HSE06 ΔSCF on r2SCAN geometries gives an In atom (with a share of the trapped electrons; neighbours O at 2.11, 2.13, 2.21 and 2.25 Å; nearest metal Zn at 2.74 Å; 2.8 Å from the defect) at interstitial H (charge -1; as a hydroxyl; nearest metals Zn at 2.3 Å, Ga at 2.5 Å, Zn at 2.6 Å, In at 2.8 Å and Zn at 2.9 Å) in amorphous mixed oxide of indium, gallium and zinc in the atomic proportions 4:2:3 (remark: not checked against measurements; a learned potential made the glass; it may ionize in a larger cell; metals trap two of the electrons, and in HSE06 such forms are almost never as stable as charge +1; includes a lasting rearrangement of the glass; without the cell's charged background, about 0.2 eV higher per unit of positive charge) a XPS chemical shift ΔE_b of the In 3d level relative to its mean in the defect-free film of -1.13 eV.
r2SCAN+rVV10 gives wz-AlN with Sc on 33.3% of all cation sites, ordered into alternate cation layers along c (stress-free, Al32Sc16N48 cell) a v_L along c at constant D of 9.07 km s⁻¹.
ωB97M-V//ωB97X-D3(BJ) predicts that the gas-phase ion-pair formation e⁻ + GeCl2(py) → GeCl2⁻ + pyridine⁺ + e⁻ (py: pyridine) (remark: not checked against measurements) has a thermochemical reaction threshold ΔE(0 K) of 8.66 eV.
r2SCAN+rVV10//rev-vdW-DF2 gives the reaction cyclo[CH(SiCl)CHCHCHCH]* → (Cp)* + SiCl* on Si-terminated Mo₃Si(110) (remark: not checked against measurements) a reaction energy E_rxn, non-interacting separate adsorbates of 0.12 eV.
HISS gives As on Si's site next to interstitial H in α-quartz SiO2 (P3221) (net spin 0 μB at charge +2 and 1 μB at charge +1) (remark: it has rearranged away from the named sites; one charge is never the lowest (negative U); the pair isn't bound at some charges; one vibration describes it poorly; such barriers missed their lab check, and real ones can be far lower) an E_b,n (classical, CC diagram, q = +2 before capture) of 1.89 eV, a ΔE_b for e⁻ capture (Marcus), initial charge state +2 of 0.18 eV, a hole capture barrier E_b (classical, CCD, initial charge state q = +1) of 0.00 eV and an activation barrier for capture of a hole at charge +1, Marcus model of 0.00 eV.
r2SCAN gives an In atom (bonded to 6 O at 2.10 to 2.39 Å) in InGaZnO₄ in the amorphous phase (defect-free, quenched sample 2) (remark: such values missed their lab check, which had only other elements; a learned potential made the glass) a ¹¹⁵In quadrupolar coupling constant C_Q of -159 MHz and an asymmetry parameter η of the electric field gradient tensor of 0.89.
r2SCAN predicts that the metal with the most spin at an O vacancy holding one H (charge 0; with one electron trapped on metals) in amorphous In-Ga oxide (In:Ga = 1:5) (remark: not checked against measurements; a learned potential made the glass; this method's Ga and In couplings were 30 to 70% too small in two measured radicals; the isotropic part lacks core polarization; such forms are almost never the stable ones; most sites may ionize in a larger cell; some sites aren't minima in HSE06) has an isotropic ¹¹⁵In hyperfine coupling (mean over 5 sites where that is In) of 4616 MHz, an A_iso(¹¹⁵In) (min. of 5 sites where that metal is In) of 2867 MHz, a maximum isotropic ¹¹⁵In hyperfine coupling constant among 5 sites where that atom is In of 6465 MHz and a scatter (1σ) of the isotropic ¹¹⁵In hyperfine coupling (over 5 sites where that is In) of 1484 MHz.
B3LYP-D4/C-PCM predicts that the wet-etch step in which aqueous H₂O₂ breaks the Ge-O bond of the GeO₂ cluster model GeCl₂(OH)-OGeH₃ while keeping its own O-O bond (3 further explicit waters, etchant at 1 mol/L, associative path) (remark: this method missed its lab check) has a Gibbs free energy increase at 25 °C between the two points that define the ωB97M-V barrier of 55.1 kJ mol⁻¹.